Simulation summary

compound & space group & theory & remark & net moment [μB/atom] \\
\hline
HoGaO$_{3}$ & Ia$\bar{3}$ & r2SCAN & 4f moments left out & 0.00 \\
TlGeCl$_{3}$ & P2$_{1}$2$_{1}$2$_{1}$ & r2SCAN+rVV10 & - & 0.00 \\
Ca$_{2}$AgReO$_{6}$ & P2$_{1}$/c & r2SCAN & - & 0.00 \\
ZrSi & I4$_{1}$/amd & r2SCAN & - & 0.00 \\